Simulation summary

Formula & Space group & Method & Elastic constant C44 [GPa] & Poisson's ratio (Hill average) & Longitudinal speed of sound in a polycrystal [km/s] & Transverse speed of sound in a polycrystal [km/s] & Elastic Debye temperature [K] \\
\hline
TiNbVW & F-43m & GGA-PBEsol & 43.37 & 0.381 & 5.118 & 2.245 & 302.8 \\
CsCu3Se2 & P-3m1 & PET-MAD-S 1.6+D3(BJ) (machine-learned potential) & 18.58 & 0.341 & 2.420 & 1.188 & 130.2 \\
Ta2Ti3C2N3 & P-6m2 & MACE-MPA-0 (machine-learned potential) & 34.21 & 0.352 & 6.792 & 3.247 & 494.6 \\
Mg3AuCu2 & P-3m1 & PET-OMat-S (machine-learned potential) & 27.81 & 0.307 & 4.080 & 2.151 & 281.8 \\